- PtAg3 (space group No. 221), r2SCAN structure: GGA-PBEsol ρ₀λ product (constant mean free path approximation) 10.1 ×10⁻¹⁶ Ω m²